## lutetium scandate in P6_3/mmc
r2SCAN results
average QTAIM atomic volume of Lu: 12.0 Å^3
average QTAIM atomic volume of Sc: 9.0 Å^3
average QTAIM atomic volume of O: 14.8 Å^3

## Nb2O(PO4)2 in Cmce
r2SCAN results
average QTAIM atomic volume of Nb: 10.2 Å^3
average QTAIM atomic volume of P: 2.8 Å^3
average QTAIM atomic volume of O: 15.0 Å^3

## C8H28Cu2N12O6S6 in P-1
r2SCAN+rVV10 results
average QTAIM atomic volume of Cu: 13.3 Å^3
average QTAIM atomic volume of C: 6.1 Å^3
average QTAIM atomic volume of O: 16.8 Å^3
average QTAIM atomic volume of N: 16.5 Å^3
average QTAIM atomic volume of H: 2.7 Å^3
average QTAIM atomic volume of S: 26.8 Å^3

## Zr2Ni3CuAl2 in P3m1
r2SCAN results
average QTAIM atomic volume of Zr: 13.7 Å^3
average QTAIM atomic volume of Ni: 18.5 Å^3
average QTAIM atomic volume of Cu: 17.5 Å^3
average QTAIM atomic volume of Al: 8.4 Å^3

## Sc4Ti3O12 in P-1
r2SCAN results
average QTAIM atomic volume of Sc: 8.3 Å^3
average QTAIM atomic volume of Ti: 7.1 Å^3
average QTAIM atomic volume of O: 12.5 Å^3

## Cu2Zn3 in Imma
r2SCAN results
average QTAIM atomic volume of Cu: 12.8 Å^3
average QTAIM atomic volume of Zn: 14.2 Å^3

## Zr3NbAl2C2 in P3m1
r2SCAN results
average QTAIM atomic volume of Zr: 14.2 Å^3
average QTAIM atomic volume of Nb: 15.6 Å^3
average QTAIM atomic volume of Al: 23.6 Å^3
average QTAIM atomic volume of C: 13.5 Å^3

## SmAuGe in P63mc
r2SCAN results
average QTAIM atomic volume of Sm: 18.5 Å^3
average QTAIM atomic volume of Au: 25.7 Å^3
average QTAIM atomic volume of Ge: 21.4 Å^3

## BaCu4S3 in Pnma
r2SCAN results
average QTAIM atomic volume of Ba: 25.4 Å^3
average QTAIM atomic volume of Cu: 13.0 Å^3
average QTAIM atomic volume of S: 22.9 Å^3

## Ba2NbF8 in Cm
r2SCAN results
average QTAIM atomic volume of Ba: 23.2 Å^3
average QTAIM atomic volume of Nb: 10.4 Å^3
average QTAIM atomic volume of F: 14.1 Å^3

## Tl2ReI2Cl4 in C2/m
r2SCAN+rVV10 results
average QTAIM atomic volume of Tl: 30.9 Å^3
average QTAIM atomic volume of Re: 14.4 Å^3
average QTAIM atomic volume of I: 39.6 Å^3
average QTAIM atomic volume of Cl: 28.4 Å^3

## LaMgSb3 in Pbcm
r2SCAN+rVV10 results
average QTAIM atomic volume of La: 23.5 Å^3
average QTAIM atomic volume of Mg: 6.7 Å^3
average QTAIM atomic volume of Sb: 36.2 Å^3

## Ta6AlSi in Pm-3
r2SCAN results
average QTAIM atomic volume of Ta: 17.4 Å^3
average QTAIM atomic volume of Al: 12.9 Å^3
average QTAIM atomic volume of Si: 18.4 Å^3

## (NH4)2VOF4·H2O in P2_1/c
r2SCAN+U+rVV10 results
average QTAIM atomic volume of N: 15.5 Å^3
average QTAIM atomic volume of H: 2.3 Å^3
average QTAIM atomic volume of V: 7.2 Å^3
average QTAIM atomic volume of O: 17.6 Å^3
average QTAIM atomic volume of F: 15.2 Å^3

## Hf5Fe4Zn in P4/mmm
r2SCAN results
average QTAIM atomic volume of Hf: 14.4 Å^3
average QTAIM atomic volume of Fe: 17.3 Å^3
average QTAIM atomic volume of Zn: 18.6 Å^3

## Sc4CuZn2Ga in R-3m
r2SCAN results
average QTAIM atomic volume of Sc: 12.1 Å^3
average QTAIM atomic volume of Cu: 23.7 Å^3
average QTAIM atomic volume of Zn: 23.4 Å^3
average QTAIM atomic volume of Ga: 26.5 Å^3